First-principles data

According to HISS, an N vacancy near the interface of SiO<sub>2</sub> deposited on the polar faces of GaN (1.3 Å from the SiO<sub>2</sub>/Ga-face GaN(0001) interface (interface 1), on the GaN side) (remark: one site in one model; the defect moves or rebonds away from this site; includes a wider rearrangement of the stack; an unsure charge correction; the same calculation in HSE06 missed its lab check) has a +3/+1 trap level above the GaN valence band edge of 2.49 eV. According to HSE06 hybrid DFT, a Ga vacancy with added H near the interface of Al₂SiO₅ on GaN(0001) (Ga-face GaN(0001)/Al₂SiO₅, interface no. 1, 3.5 Å on the GaN side) (remark: one site in one model; a metastable level; a broken-symmetry spin state; this method missed its lab check) has a +1/0 trap level above the GaN valence band edge of 0.70 eV. At the r2SCAN meta-GGA level, a V_O–2H complex near the Al<sub>2</sub>O<sub>3</sub>/GaN(0001) interface (Al<sub>2</sub>O<sub>3</sub>/GaN interface #1 (Ga-polar, (0001)), 2.7 Å on the amorphous Al<sub>2</sub>O<sub>3</sub> side) (remark: one site in one model; the same calculation in HSE06 missed its lab check) shows a +2/0 trap level above the GaN valence band edge of 1.68 eV.